Calculated properties

r2SCAN+rVV10 gives a 4-layer stack of BN in Ab Ca Ac Ca stacking (site order: bottom to top, uppercase = anion) (remark: not checked against measurements) a mean electrostatic potential at the atomic positions in layer 2 referenced to that in layer 1 (bottom layer counted first) of -91.2 mV, an areal density of electrons transferred upward from layer 1 to layer 2 of 2.96 ×10¹² cm⁻², a mean electrostatic potential at the atomic positions in layer 3 referenced to that in layer 2 (bottom layer counted first) of -0.8 mV, an areal density of electrons transferred upward from layer 2 to layer 3 of -0.02 ×10¹² cm⁻², a mean electrostatic potential at the atomic positions in layer 4 referenced to that in layer 3 (bottom layer counted first) of -25.8 mV and an areal density of electrons transferred upward from layer 3 to layer 4 of 0.17 ×10¹² cm⁻².
LAK ΔSCF on r2SCAN geometries gives an In atom (with a share of the trapped electrons; neighbours O at 2.10, 2.14, 2.20 and 2.43 Å; nearest metal Zn at 2.76 Å; 3.35 Å from the defect) at an O vacancy holding one H (charge -1; as H on metal; the missing O was bonded to 1 In, 1 Ga and 2 Zn; nearest metals Zn at 1.9 Å, Zn at 1.9 Å, In at 2.5 Å, Ga at 2.9 Å and In at 3.4 Å) in a-InGaZnO (In:Ga:Zn = 1:1:2) (remark: not checked against measurements; a learned potential made the glass; it may ionize in a larger cell; metals trap two of the electrons, and in HSE06 such forms are almost never as stable as charge +1; includes a lasting rearrangement of the glass; without the cell's charged background, about 0.2 eV higher per unit of positive charge) an In 3d XPS binding energy shift vs. the mean over In atoms in the defect-free film of -0.59 eV.
ωB97M-V//ωB97X-D3(BJ) predicts that the gas-phase dissociative electron attachment e⁻ + AsCl2(NEtMe) → AsCl2⁻ + NEtMe (remark: not checked against measurements; a ground state's spin is unsure) has a thermochemical threshold at 0 K of 0.76 eV.
PBEsol ΔSCF on r2SCAN+rVV10 geometries predicts that a C atom (in CH3AlCl; bonded to 3 H and Al, and to Ir of the surface) of reacted AlMe2Cl (split into CH3AlCl (on Ir and O) and CH3 (on O)) on Ir(111), with a quarter layer of O in fcc hollows (2×2) (coverage 0.98 per nm²) (remark: not checked against measurements; other products may be lower) has a ΔBE(C 1s) vs. C bonded to 3 H and Al in AlMe2Cl(g) (adsorbate-free surface work function added) of -0.60 eV.
r2SCAN + Boltzmann transport with a constant mean free path predicts that ZrIrSi (space group Pnma) (r2SCAN structure, axes b < a < c) (remark: this method missed its lab check; the mean Hall coefficient's sign depends on the scattering that is assumed; the bands' parts of the mean Hall coefficient nearly cancel, so unequal scattering could change even its sign) has an ordinary low-field Hall coefficient R_H for B ∥ a at 295 K (negative for electrons) of -0.892 ×10⁻¹⁰ m³/C, a low-field Hall coefficient R_0 for H ∥ b at T = 295 K of 1.71 ×10⁻¹⁰ m³/C, an ordinary Hall resistivity per unit field ρ_H/B at 295 K for weak B along c (negative for electron-like conduction) of -0.669 ×10⁻¹⁰ m³/C and a directionally averaged low-field Hall coefficient R_0 at T = 295 K of 0.051 ×10⁻¹⁰ m³/C.
HSE06 gives a N-on-Al antisite in wurtzite AlN (space group P63mc) (total magnetic moment 1 μB for q = +1 and 0 μB for q = 0) (remark: the carrier changes its orbital on the way; such barriers missed their lab check, and real ones can be far lower) a Marcus activation energy for hole capture by the defect in charge state 0 of 0.21 eV.
B2GP-PLYP-D3(BJ)//ωB97X-D3(BJ) predicts that the Ti⁺ + O + 2e⁻ channel of gas-phase TiO electron ionization (remark: not checked against measurements) has a thermochemical threshold at 0 K of 13.67 eV.
transition-state theory on HSE06-D3(BJ)//r2SCAN+rVV10 gives the etch step (*O)2SiF2 + FNO(g) → (*O)SiF3 + *ONO (FNO breaking the Si-O back bond) on a-SiO2 (4.1 F/nm²) (Si site with initial bond lengths Si-F 1.56, 1.58 Å and Si-O 1.60, 1.61 Å, breaking the 1.61 Å bond, 1.45 nm² cell) (remark: r2SCAN+rVV10 missed its lab check on barriers; a lower path may exist; one patch of a glass that a learned potential made; one site of one small amorphous model; the surface is metastable, as it has a lower form) a log₁₀[r(1 Torr, 25 °C)/s⁻¹] for reaction from the gas phase (r per free site) of -3.6, a log₁₀[r(1 Torr, 250 °C)/s⁻¹] for reaction from the gas phase (r per free site) of -1.6, a log₁₀[r(1 Torr, 600 °C)/s⁻¹] for reaction from the gas phase (r per free site) of -0.3, a decadic logarithm of the barrier-crossing rate constant in s⁻¹ from the adsorbed state at 25 °C of 3.1, a decadic logarithm of the barrier-crossing rate constant in s⁻¹ from the adsorbed state at 250 °C of 6.4 and a decadic logarithm of the barrier-crossing rate constant in s⁻¹ from the adsorbed state at 600 °C of 8.2.
r2SCAN+rVV10 with PBEsol's Born charges and ε∞ gives the layered Ruddlesden-Popper perovskite Sr5Ti4O13 ((001) film at -2% biaxial strain, space group Ccce, the ideal Ruddlesden-Popper cell's axes a ≤ b, single domain at 0 K and fixed strain) (remark: this method missed its lab check) a mean static relative permittivity of 83.9, a static relative permittivity along the film normal of 72.9, a zero-frequency relative permittivity along a of 89.4, a static κ along the b axis of 89.4 and a zero-frequency relative permittivity for E ∥ c of 72.9.
r2SCAN gives interstitial Au in α-Al2O3 (space group R-3c) (total magnetic moment 0 μB for q = +5 and 1 μB for q = +4) (remark: the same atoms are lower as another defect; one charge is never the lowest (negative U); an unsure charge correction; one charge would lose its carrier to a band) a mass-weighted structural difference ΔQ = (Σ m_i ΔR_i²)^½ between charge states +5 and +4 of 1.51 amu^½ Å and a maximum ionic displacement between the +5 and +4 charge states of 0.17 Å.
PBEsol predicts that pseudomorphic Rh on single-layer MoS2 (remark: the same calculation in r2SCAN+rVV10 missed its lab check on wetting) has a formation energy per atom of monolayer 1 relative to the unstrained bulk metal (negative = wetting) of 1.72 eV, an incremental formation energy per atom of layer 2 vs. unstrained bulk metal of 1.16 eV, an incremental formation energy per atom of layer 3 vs. unstrained bulk metal of 0.41 eV, a γ(1 ML/substrate) − γ(bare substrate), with μ_metal = E_bulk of 3.22 J/m² and a −E_ads per atom for the first monolayer, relative to free atoms (positive = bound) of 4.96 eV.
HISS predicts that an In dangling bond (backed by two P and one O) near the interface of Al2O3 on In-terminated InP(001) (0.4 Å into the InP from interface 1, the upper cation-terminated (001) face of InP against Al2O3) (remark: one site in one model; includes a wider rearrangement of the stack; the same calculation in HSE06 failed its lab check on Si and SiC) has a +1/0 trap level above the InP valence band edge of 1.49 eV.